Computed values

Co9Ag2Cu [Pm, #6] | PBE | net magnetic moment 1.19 μB/atom
VCoSi [F-43m] | PBE | hole mass (harmonic mean over directions) 0.699 m_e | shear modulus (Hill average) 105.6 GPa | Young's modulus (Hill average) 267.9 GPa | elastic constant C11 320.9 GPa | elastic constant C12 128.5 GPa
La2SO6(001) slab [C2/c, #15], 7.9 Å film | MACE-MPA-0 (machine-learned potential) | surface energy 0.87 J/m2
Mo2Re2SeS7, sheet | PBE | formation energy -0.59 eV/atom
InGaAl4Sb6 [P3m1], neutral Al-on-Sb antisite (site 4 of 6), 36-atom cell | WC | calculated gap between filled and empty levels 0.000 eV
SrPbTi2O6 [Pmm2, #25], N_O center (site 4 of 4), 8.33% N | LDA | net spin moment of the cell 1 μB | largest spin moment on one atom 0.241 μB
Hf3TiO8 [I-42m, #121], V_O^{×} center (4-fold site), 24-atom cell | optB88-vdW | calculated widest gap near the Fermi level 2.523 eV | calculated gap between filled and empty levels 0.496 eV
Pb5SSe4(010) slab [Immm, #71], 9.3 Å film | SevenNet-l3i5 (machine-learned potential) | surface energy 0.21 J/m2